Computed values

| Compound | Symmetry | Case | Functional | Remark | Result |
|---|---|---|---|---|---|
| ordered Cd0.5Zn0.5O | Pna21, #33 | Ag dopant on a Cd site (Ag_Cd), 1 in 8 | r2SCAN | - | total spin moment m_s of the cell 1 μ_B; largest local magnetic moment (spin contribution) 0.308 μ_B |
| TiSn3SSe7 | P3m1 | Fe substituting for Ti, 1 in 4 | r2SCAN+rVV10 | doubtful: the moment doesn't fit the electron count, so bands are partly filled on this k-mesh | total spin moment m_s of the cell 4.117 μ_B; largest local magnetic moment (spin contribution) 3.540 μ_B |
| Bi2Ge3O9 | P63/m, #176 | Re dopant on a Bi site (Re_Bi), 1 in 4 | LDA | - | total spin moment m_s of the cell 2 μ_B; largest local magnetic moment (spin contribution) 1.582 μ_B |
| CsCrTe2 | R3m | neutral Te-on-Cr antisite, 28-atom cell | PBEsol | - | total spin moment m_s of the cell 19 μ_B; largest local magnetic moment (spin contribution) 3.159 μ_B |
| Al5P3As2 | C2 | neutral As vacancy, 30-atom cell | LDA | doubtful: the moment doesn't fit the electron count, so bands are partly filled on this k-mesh | total spin moment m_s of the cell 0.871 μ_B; largest local magnetic moment (spin contribution) 0.186 μ_B |
| zircon lutetium orthovanadate | - | W dopant on a Lu site (W_Lu), 16.7% W | AK13 | - | total spin moment m_s of the cell 3 μ_B; largest local magnetic moment (spin contribution) 1.021 μ_B |
| VCrFeSi | F-43m, #216 | neutral antisite Si on the Cr sublattice (Si_Cr), 32-atom cell | MS-B86bl | doubtful | total spin moment m_s of the cell 3.993 μ_B |
| YGaAl6N8 | P-42m | neutral Cu interstitial, 32-atom cell | LDA | doubtful | total spin moment m_s of the cell 0.001 μ_B; largest local magnetic moment (spin contribution) 0.000 μ_B |
| ordered MoSe1.5Te0.5 | R3m, #160 | neutral antisite Mo on the Te sublattice (Mo_Te), 24-atom cell | LDA | - | total spin moment m_s of the cell 1.998 μ_B; largest local magnetic moment (spin contribution) 1.532 μ_B |
| CaV2O5 | P21/m, #11 | P dopant on an O site (P_O) (next to 3 V), 1 in 20 | PBEsol | doubtful: it relaxed to a cell whose proportions differ from the given one's by over 8% | total spin moment m_s of the cell 1 μ_B; largest local magnetic moment (spin contribution) 0.669 μ_B |
| InAlB2P4 | Pmm2, #25 | neutral vacant P site (Va_P) (site 1 of 3), 32-atom cell | HLE17 | - | total spin moment m_s of the cell 0.998 μ_B; largest local magnetic moment (spin contribution) 0.250 μ_B |
| H6Cu3NiO6Cl2 | R-3m, #166 | neutral interstitial O (O_i), 36-atom cell | rMS-RPBEl | - | total spin moment m_s of the cell 10 μ_B; largest local magnetic moment (spin contribution) 1.677 μ_B |
| CsGaS3 | P21/c | neutral Ga interstitial, 40-atom cell | r2SCAN+D4 | - | total spin moment m_s of the cell 1 μ_B; largest local magnetic moment (spin contribution) 0.278 μ_B |
| M'-type lutetium tantalate | - | Cd dopant on a Lu site (Cd_Lu), 1 in 4 | r2SCAN | - | total spin moment m_s of the cell 1 μ_B; largest local magnetic moment (spin contribution) 0.145 μ_B |
| WO3 | P4/nmm | Lu substituting for W, 1 in 8 | PBEsol+SOC | doubtful: the moment doesn't fit the electron count, so bands are partly filled on this k-mesh | total spin moment m_s of the cell 2.071 μ_B; largest local magnetic moment (spin contribution) 0.916 μ_B; largest magnitude of the atomic orbital moment μ_L 0.013 μ_B |
| double perovskite Sr2CoNbO6 | Fm-3m, #225 | Hf dopant on a Nb site (Hf_Nb), 1 in 4 | OFR2 | doubtful: the cell isn't fully relaxed | total spin moment m_s of the cell 1 μ_B; largest local magnetic moment (spin contribution) 0.234 μ_B |